Crystal  Symmetry  System  Method  Remark  Result
O2Ti  I41/amd  anatase, uniaxial-stress tensile loading along [110]  r2SCAN  not checked against measurements; approximate; only a few wavevectors were tested  ideal strength (true stress, limited by elastic instability) 9.93 GPa; relative elongation ΔL/L_0 at the first loss of stability 5.4 %
Rh  Fm-3m  under uniaxial tension along [221], all other stress components relaxed  r2SCAN  not checked against measurements; approximate; only a few wavevectors were tested  critical true stress σ_c (phonon instability occurs first) 22.7 GPa; relative elongation ΔL/L_0 at the first loss of stability 8.0 %
NZr  Fm-3m  under uniaxial compression along [110], all other stress components relaxed  r2SCAN  not checked against measurements; approximate; only a few wavevectors were tested  ideal strength (true stress, limited by elastic instability) 108.0 GPa; critical engineering compressive strain ε_c for the first lattice instability 20.4 %